DFT results

| Crystal | Space group | Method | Remark | Energy of mixing from BaSrMg2Si2 and BaSrMg2Ge2 in the P4mm structure [meV/atom] |
|---|---|---|---|---|
| Ba₂Sr₂Mg₄SiGe₃ | I4mm, No. 107 | optB88-vdW | doubtful: it includes the strain energy of another functional's geometry | -1.127 |
| BaSrMg₂SiGe | Imm2, No. 44 | optB88-vdW | doubtful: it includes the strain energy of another functional's geometry | -0.124 |